Calculated properties

tetragonal intermetallic TaRu$_2$(101) surface [I4$_1$/amd], 7.6 Å thick
functional: HSEsol
E$_{vac}$ − E$_F$: 4.5 eV

V5Cr4 [I4/mmm], (110) surface, 12.3 Å film
functional: PBEsol
E$_{vac}$ − E$_F$: 4.9 eV

monoclinic zirconium titanium nitride Zr$_2$Ti$_2$N$_3$(001) surface [C2/m], 10.2 Å thick
functional: PBEsol
E$_{vac}$ − E$_F$: 3.6 eV

Pt2Ni [I4/mmm], (001) surface, 16.5 Å film
functional: HSE06
remark: doubtful
E$_{vac}$ − E$_F$: 5.6 eV

tetragonal intermetallic Ti$_3$Cu$_2$Ga(110) surface [P4/mmm], 3.9 Å thick
functional: HSE06
E$_{vac}$ − E$_F$: 3.9 eV

tetragonal intermetallic Zr$_2$AuAg(100) surface [I4/mmm], 6.3 Å thick
functional: PBEsol
E$_{vac}$ − E$_F$: 3.9 eV

monoclinic rhodium diantimonide (RhSb$_2$) [P2$_1$/c], (001) face, 12.0 Å thick
functional: PBEsol
E$_{vac}$ − E$_F$: 4.5 eV

monoclinic manganese zirconium sulfide MnZrS$_3$(100) surface [P2$_1$/m], 13.9 Å thick
functional: optB86b-vdW
E$_{vac}$ − E$_F$: 5.1 eV